{"formula": "rock salt magnesia", "case": "platinum-on-magnesium substitution (Pt_Mg), charge +2, atom: Mg with 6 O at 2.05 to 2.14 Å, 3.0 Å from the defect", "xc": "HSE06 ΔSCF on r²SCAN geometries", "remark": "such values missed their lab check, which had only other elements; the frozen core may make Mg's shifts 10 to 20% too large", "Mg 2p core-level shift relative to the perfect crystal [eV]": 0.83}